{"formula": "In₃NAs₂", "sg": "#156", "case": "+2% equibiaxial strain in (101̄0)", "xc": "HSE06", "N(E) within ~0.2 eV of EF [states/eV per atom]": 0.084, "E_strained − E_unstrained [meV per atom]": 6.869, "mean in-plane stress σ∥ (positive = tensile) [GPa]": 2.266}
{"formula": "NaLiMgS₂", "sg": "#119", "xc": "TASK", "calculated Eg^dir [eV]": 5.418}
{"formula": "PdAg", "sg": "P-6m2", "xc": "EAM (force field)", "volume per atom [Å³/atom]": 15.8}
{"formula": "Be₄SiC₃N₈", "sg": "#5", "xc": "PBEsol", "volume per atom [Å³/atom]": 9.8}
{"formula": "Zn2Si", "sg": "Immm", "xc": "PET-OMat-S (machine-learned potential)", "remark": "without LO-TO splitting", "highest Γ-point phonon frequency [cm-1]": 153}
{"formula": "ScAl₃O₆", "sg": "#187", "case": "lattice parameters set to ScGa₃O₆ values", "xc": "LDA", "calculated Eg^dir [eV]": 2.882}
{"formula": "ScNiAs", "sg": "#216", "case": "-1.5% (001) biaxial strain, out-of-plane dimension fixed", "xc": "PET-OMat-S (machine-learned potential)", "E_strained − E_unstrained [meV per atom]": 6.617, "mean in-plane stress σ∥ (positive = tensile) [GPa]": -4.487}
{"formula": "Ca₆TiS₈", "sg": "#225", "xc": "r2SCAN", "remark": "without LO-TO splitting", "highest Γ-point phonon frequency [cm-1]": 292}
{"formula": "K₅H₄F", "sg": "#71", "xc": "PBEsol", "volume per atom [Å³/atom]": 21.1}
{"formula": "Y₃Zn₂Al", "sg": "#12", "xc": "PBEsol", "volume per atom [Å³/atom]": 22.2}
{"formula": "CuMoO₄-III", "xc": "HSE06", "remark": "not the ground state", "calculated VBM–CBM gap [eV]": 2.72}
{"formula": "Mg5CdHfO8", "sg": "Immm", "xc": "r2SCAN", "ΔEf [eV atom⁻¹]": -2.77}
{"formula": "LaSbO₄", "sg": "#15", "case": "lattice parameters set to LaBiO₄ values", "xc": "HSE06", "calculated Eg^dir [eV]": 3.892}
{"formula": "HfNiP", "sg": "#187", "case": "-1.2% equibiaxial strain in (0001)", "xc": "PET-OMAD-S (machine-learned potential)", "remark": "without LO-TO splitting", "highest Γ-point phonon frequency [cm-1]": 474}
{"formula": "Hf2TaNb5S12", "sg": "P1", "xc": "PBEsol", "volume per atom [Å³/atom]": 20.3}
{"formula": "Sr₂IrO₃", "sg": "#71", "xc": "PBEsol", "N(E) within ~0.2 eV of EF [states/eV per atom]": 0.246, "GH [GPa]": 68.01, "E_VRH [GPa]": 172.0, "ν_VRH": 0.265, "polycrystalline longitudinal sound velocity [km s⁻¹]": 5.229, "vt (polycrystal) [km s⁻¹]": 2.959}
{"formula": "CuIn₃Sb₂Te₂", "sg": "#115", "case": "uniaxial ε_[100] = -3%, ε⊥ = 0", "xc": "HISS", "calculated Eg^dir [eV]": 0.899, "E_strained − E_unstrained [meV per atom]": 8.360, "axial stress under uniaxial loading (tensile positive) [GPa]": -2.827}
{"formula": "NaCdAs", "sg": "#187", "xc": "PBEsol", "elastic modulus C33 [GPa]": 34.17, "elastic modulus C44 [GPa]": 1.25, "ν_VRH": 0.379}
{"formula": "TaFe₄Pd", "sg": "#216", "xc": "HSE06", "bulk modulus K [GPa]": 161}
{"formula": "Ga3Al2AsSb4", "sg": "Imm2", "case": "-1.5% uniaxial strain along [010]", "xc": "r2SCAN", "E_strained − E_unstrained [meV per atom]": 1.840, "axial stress under uniaxial loading (tensile positive) [GPa]": -1.428}
{"formula": "ZrFePt₂", "sg": "#12", "xc": "SCAN+rVV10", "magnetic moment [Bohr magnetons per atom]": 0.54}
{"formula": "Ru2CuAl", "sg": "P4mm", "xc": "r2SCAN", "ab-plane electron-phonon resistivity at 300 K [μΩ cm]": 36.75, "c-axis electron-phonon resistivity at 300 K [μΩ cm]": 60.00, "EPC constant λ": 0.363, "mean free path of electrons at 300 K [nm]": 8.239}
{"formula": "Ga5AlSb6", "sg": "P3m1", "xc": "DD-r²SCANH", "calculated VBM–CBM gap [eV]": 0.76}
{"formula": "YCrF₆", "sg": "#148", "xc": "r2SCAN", "magnetic moment [Bohr magnetons per atom]": 0.38}